Calculated properties

Compound; Space group; System; Functional; Remark; Result
Hf0.5Zr0.5O2 with the monoclinic P21/c structure, Ga acceptors on 12.5% of the cation sublattice, O-site vacancies (3.12%) providing charge compensation; -; lattice-matched to the polar phase's (111) plane under 0% biaxial strain, own minimum-energy orientation, cation disorder from a single Hf14Zr14Ga4O62 SQS; r2SCAN; "not checked against measurements; the monoclinic phase is strongly distorted"; "mean static permittivity (at fixed strain) 24.6; static permittivity normal to the film (at fixed strain, with its long axis at about 55° to the film's normal, its twofold axis at about 55° to the film's normal and the normal within its acute angle) 21.2; mean optical permittivity 4.57; lowest principal static permittivity (at fixed strain) 17.1; middle principal static permittivity (at fixed strain) 22.8; highest principal static permittivity (at fixed strain) 33.9"
SiHMe3 adsorbed on bare TiN(111), ending in Ti; -; molecularly adsorbed at 1.08 per nm²; r²SCAN+rVV10; "the slab's magnetism is unchecked; the slab's magnetism is probably much exaggerated; at best metastable, as a reacted form is lower in r2SCAN+rVV10"; "shortest bond from adsorbate H to surface Ti 2.02 Å; largest change in Si-H bond length on adsorption 0.170 Å"
amorphous In-Ga-Zn oxide (In:Ga:Zn = 1:3:6); -; "Zn atom (bonded to 4 O; 3.86 Å from the defect) at an O vacancy holding two H (charge 0; as two H on metals; the missing O was bonded to 1 Ga and 3 Zn; nearest metals Zn at 2.0 Å, Zn at 2.1 Å, Ga at 2.6 Å, Zn at 2.8 Å and Zn at 3.3 Å)"; r2SCAN; "such values missed their lab check; a learned potential made the glass; the sign means little, as η is near 1"; "quadrupole coupling C_Q of ⁶⁷Zn -28.7 MHz; field-gradient asymmetry η 0.93"
amorphous mixed oxide of indium, gallium and zinc in the atomic proportions 1:1:2; -; "In atom (neighbours O at 2.08, 2.11 and 2.15 Å; nearest metal Zn at 2.70 Å; 2.45 Å from the defect) with the most spin in its sphere at an O vacancy holding one H (charge 0; as H on metal; the missing O was bonded to 1 In, 1 Ga and 2 Zn; nearest metals Ga at 1.8 Å, Zn at 2.3 Å, In at 2.5 Å, Zn at 2.5 Å and Ga at 3.4 Å)"; HSE06 on r²SCAN geometries; "a learned potential made the glass; this form is never the stable one in HSE06"; "net s spin on the atom (in its PAW sphere) 0.197 electrons; net p spin on the atom (in its PAW sphere) 0.093 electrons; net d spin on the atom (in its PAW sphere) 0.002 electrons"
gaseous AlBr3(NHMe2)⁻; -; doublet, anion of: tribromo(dimethylamine)aluminium; ωB97X-D3(BJ); -; "shortest Al-Br distance (center to ligand) 2.385 Å; longest Al-Br distance (center to ligand) 2.598 Å; Al-N distance 2.085 Å; smallest Br-Al-Br angle 100 degrees; largest Br-Al-Br angle 156 degrees; smallest Br-Al-N angle 82 degrees"
amorphous InGaZnO4 (cooled at 270 K/ps); -; "O atom (bonded to 2 In and 2 Zn; 3.13 Å from the defect) at interstitial H (charge +1; as a hydroxyl; nearest metals Zn at 2.4 Å, Zn at 2.6 Å, In at 2.7 Å, Ga at 3.0 Å and In at 3.0 Å)"; HSE06 on r²SCAN geometries; "such values missed their lab check; a learned potential made the glass; includes a lasting rearrangement of the glass"; quadrupole coupling C_Q of ¹⁷O 2.80 MHz
cobalt disilicide (CoSi2); Fm-3m, No. 225; Pt replacing Si, chemical-potential range limited by precipitation of the pure elements or by vacancies forming spontaneously, without other compounds as competing phases; RPBE on r²SCAN geometries; not checked against measurements; "solution energy (Co-rich, Pt from bulk Pt) 0.23 eV; solution energy (Si-rich, Pt from bulk Pt) 0.85 eV"
aqueous cleavage of the P-O bond of [PH(O)2-OPH(O)2]²⁻ by water; -; extra explicit H2O: 3, medium: pure water, mechanism: associative; ωB97M-V/C-PCM//B3LYP-D4; "this method missed its lab check; the change with temperature is unreliable; continuum solvation is poor at so high a charge"; "log10 of the Eyring rate per bond in s⁻¹ (80 °C, in pure water) -6.1; log10 of the Eyring rate per bond in s⁻¹ (160 °C, in pure water) -3.6"
[GeF3(OH)3]²⁻ in aqueous solution; -; octahedral, spin multiplicity 1; B3LYP-D4/C-PCM with no outer waters; -; highest harmonic wavenumber 3812 cm-1
W native oxide, modeled as a-WO3 with 4.1 OH/nm²; -; reaction MoOCl4 → MoOCl3* + Cl*, cell footprint 1.46 nm²; r²SCAN+rVV10; "not checked against measurements; one patch of a glass that a learned potential made"; reaction energy (from the separated reactants to the adsorbed products) -1.17 eV
MoOF4; P21/c; -; RPBE//rev-vdW-DF2; "not checked against measurements; has imaginary modes"; "harmonic free energy of formation at 200 °C (from solid Mo and O2 gas at 1 bar and F2 gas at 1 bar) -2.056 eV/atom; harmonic free energy of formation at 300 °C (from solid Mo and O2 gas at 1 bar and F2 gas at 1 bar) -1.993 eV/atom; harmonic free energy of formation at 400 °C (from solid Mo and O2 gas at 1 bar and F2 gas at 1 bar) -1.931 eV/atom"
Ru(0001), with a quarter layer of O in hcp hollows (2×2); -; N atom (bonded to 3 C and Al) of intact adsorbed AlH3(NMe3), coverage 0.99 per nm²; r²SCAN on r²SCAN+rVV10 geometries; at best metastable, as a reacted form is lower; Bader charge of N (ground state) -1.24 e
a-HfO2-coated a-Al2O3; -; "Al atom (bonded to 4 O at 1.75 to 1.80 Å; 1.6 Å from the defect's centre; 0.9 Å into the amorphous Al2O3 from the interface) at an O vacancy (charge +2; 1.0 Å into the amorphous Al2O3 from the interface) in a stack"; HSE06; "one small model of the interface; includes a wider rearrangement of the stack"; intrinsic-atomic-orbital (IAO) charge of Al (ground state) 1.30 e
bare W(110); -; "reaction Ru(EtCp)2 → Ru(EtCp)* + EtCp* (Ru(EtCp)2 = bis(ethylcyclopentadienyl)ruthenium) at a full inhibitor layer of ethanol (bound by EtOH → C2H5O* + ½ H2; 6.7 per nm²), 1.48 nm² cell"; rev-vdW-DF2//r²SCAN+rVV10; "not checked against measurements; from a constrained structure, not a true saddle; the inhibitors move aside, over an unknown barrier"; "transition-state energy (relative to the separated reactants) 7.15 eV; activation barrier (from the adsorbed state) 7.72 eV; shift of the transition-state energy by the inhibitor (inhibited less uninhibited surface, each at its best site) 10.03 eV"
an isolated pair of neutral Sr and Ir atoms; -; lowest electronic state found, relative to the separate atoms; scalar-relativistic Hartree-Fock; not checked against measurements; "interaction energy (0.35 Å apart) 9916.8 eV; interaction energy (0.4 Å apart) 6829.3 eV; interaction energy (0.45 Å apart) 4805.5 eV; interaction energy (0.5 Å apart) 3403.4 eV; interaction energy (0.6 Å apart) 1808.5 eV; interaction energy (0.7 Å apart) 1043.5 eV"
second transition state in the aqueous cleavage of the B-O bond of B(OH)2-OH by H2O2 (keeping its O-O bond); -; "3 further explicit waters, etchant at 1 mol/L, associative path; at this point: H transfer"; ωB97M-V/SMD//B3LYP-D4; -; "B-O Wiberg bond order (bond to the leaving group) 0.67; intrinsic atomic orbital charge on the central B 0.91 e; intrinsic atomic orbital charge on the leaving O -0.68 e"